r²SCAN-D4/SMD//B3LYP-D4 with no outer waters gives the aqueous-phase complex formation equilibrium [Ce(H2PO4)(H2O)8]³⁺ + H2PO4⁻ ⇄ [Ce(H2PO4)2(H2O)7]²⁺ + H2O (ligand, in any protonation state: phosphate) (remark: the same calculation in ωB97M-V/SMD missed its lab check; the method's mean absolute error on like measurements is 10.1 log units) a common logarithm of the equilibrium binding constant at 25 °C of 14.3. PBE0-D3(BJ)/SMD//B3LYP-D4 with no outer waters gives the aqueous-phase reaction [Pt(C2H7NO)(H2O)2]²⁺ + C2H7NO → [Pt(C2H7NO)2]²⁺ + 2 H2O (ligand, in any protonation state: ethanolamine) (remark: the same calculation in ωB97M-V/SMD missed its lab check; the method's mean absolute error on like measurements is 10.0 log units) a common logarithm of the equilibrium binding constant at 25 °C of 18.1.